crystal, case, method, remark, quadrupole coupling C_Q of ¹¹⁵In [MHz]
InGaZnO4 in the amorphous state, "In atom (bonded to 5 O; 2.65 Å from the defect) at interstitial H (charge -1; as a hydroxyl; nearest metals Zn at 2.4 Å, In at 2.6 Å, In at 2.6 Å, Zn at 2.8 Å and In at 3.2 Å)", HSE06 on r2SCAN geometries, "such values missed their lab check, which had only other elements; a learned potential made the glass; it may ionize in a larger cell; metals trap two of the electrons, and in HSE06 such forms are almost never as stable as charge +1; includes a lasting rearrangement of the glass", -274